* gas-phase dissociative ionization e⁻ + RhCp(N2) → Rh(N2) + Cp⁺ + 2 e⁻: CCSD(T)//ωB97X-D3(BJ) (remark: not checked against measurements; some of this molecule's thresholds have a large triples correction; a ground state's spin is unsure) thermochemical threshold energy at 0 K 11.74 eV
* hydroxylated α-Al2O3(0001) with a bridging OH density of 15.3 nm⁻², band of the O-C stretch of CH3 bonded to O (2 modes per cell) at the reacting site after the step O-H* + SiPh(OMe)3 → O-SiPh(OMe)2* + MeOH, 1.4 nm² per periodic cell: rev-vdW-DF2 (remark: such values missed their lab check in r2SCAN+rVV10; the product may have lower forms) harmonic wavenumber (intensity-weighted mean) 1070 cm-1
* α-cristobalite SiO2(101) with 4.9 single silanols per nm², band of the wag of CH2 bonded to C and Ru (the higher in wavenumber of 2 such; one mode per cell) at the reacting site after the step O-H* + Ru(EtCp)(dmpd) → O-Ru(dmpd)* + EtCpH (dmpd = 2,4-dimethylpentadienyl), 1.6 nm² cell: PBEsol (remark: not checked against measurements; the product may have lower forms; rough, from few k-points) infrared intensity (per cell, summed over both in-plane directions) 63 km/mol
* amorphous ternary oxide containing indium and zinc in a mole ratio of 1 to 5, Zn atom (bonded to 4 O; 2.54 Å from the defect) at interstitial H (charge -1; as a hydroxyl; nearest metals Zn at 2.4 Å, Zn at 2.5 Å, Zn at 2.7 Å, Zn at 2.8 Å and In at 2.8 Å): r2SCAN (remark: not checked against measurements; a learned potential made the glass; it may ionize in a larger cell; metals trap two of the electrons, and in HSE06 such forms are almost never as stable as charge +1; includes a lasting rearrangement of the glass; without the cell's charged background, about 0.2 eV higher per unit of positive charge; with the core hole its sign may differ) initial-state Zn 1s binding-energy shift (relative to its element's mean in the defect-free film) 0.29 eV, initial-state Zn 1s binding-energy shift (relative to the same atom without the defect) 0.15 eV
* zircon-type ZrSiO4, Y-for-Zr substitution (Y_Zr), charge 0, spin 1/2, about C1 symmetry, nucleus: Zr with 8 O at 2.06 to 2.31 Å, 2.13 Å from the atom with the most spin: r²SCAN on HSE06 geometries (remark: the defect's images may have set the spin's place; the isotropic part is numerically unsure by about 3 MHz; the isotropic part lacks core polarization; in a test radical the isotropic part was over 25% off the all-electron value) isotropic ⁹¹Zr hyperfine coupling a 8.90 MHz
* monoclinic HfO2 (P21/c, No. 14), Si-for-Hf substitution (Si_Hf): r2SCAN (remark: this charge state isn't settled) distance from the Si atom to its nearest neighbour, O (charge +4) 1.69 Å, displacement of the Si atom from the lattice site (charge +4) 0.57 Å
* reaction Ir(cod)(Cp)* → Ir(Cp)* + cod* on Ir(211) precovered with 7.7 NH per nm², 1.82 nm² cell, cod: 1,5-cyclooctadiene: r²SCAN+rVV10//rev-vdW-DF2 (remark: the same calculation in rev-vdW-DF2 missed its lab check on clean surfaces' barriers; an adsorbate's ring lies on the surface, and has nearly left its metal; DFT didn't follow the whole path) activation barrier from the adsorbed reactant 2.94 eV
* diffusion of the pair of substitutional S and a vacancy on Si sites along the (114)[1-10] symmetric tilt grain boundary in C11b MoSi2: r2SCAN (remark: not checked against measurements) segregation energy from the same defect in bulk MoSi2 (negative if bound) -2.55 eV
* β-Ga2O3 (C2/m), Hf on Ga's site next to Li on Ga's site, charge 0, spin 1/2, on the Ga site with 6 O at a mean 2.00 Å and the Ga site with 6 O at a mean 2.00 Å, about C1 symmetry: r²SCAN on HSE06 geometries net spin on all the Ga atoms -0.02 electrons, net spin on all the Hf atoms 0.00 electrons, net spin on all the Li atoms 0.00 electrons, net spin on all the O atoms 1.02 electrons
* gas-phase insertion Pt(MeCp)(CH3)3 + GeH2 → Pt(GeH2CH3)(MeCp)(CH3)2: PW6B95-D3(BJ)//ωB97X-D3(BJ) (remark: the same calculation in ωB97M-V missed its lab check on activation energies; part of the path wasn't followed, so the barrier may be higher) activation enthalpy at 298 K (from separated reactants, singlet path) -15.9 kJ/mol
* Si/Ti-terminated Ti5Si3(0001) with F in a subsurface interstitial position, weakest-bound of 5 F_ads per cell (10.4 nm⁻²) taken to its lowest-energy F_sub site ≤ 2.15 Å deep, the rest remaining F_ads: rev-vdW-DF2 height of F above the clean surface's top atoms -1.57 Å, distance from F to the nearest Ti 2.14 Å, distance from F to the nearest F 2.55 Å, distance from F to the nearest other F of the layer 2.55 Å, Bader charge of F -0.85 e
* the gas-phase abstraction Ir(Me-amd)(CO)2 + H → Ir(CH3NC(CH3)NCH2)(CO)2 + H2, Me-amd: N,N'-dimethylacetamidinate: ωB97X-D3(BJ) C-H distance (reacting bond in the first reactant) 1.10 Å, C-H Mayer bond order (reacting bond in the first reactant) 0.95, Hirshfeld charge on the Ir in the first reactant 0.06 e, Hirshfeld charge on the C at the reaction site in the first reactant -0.07 e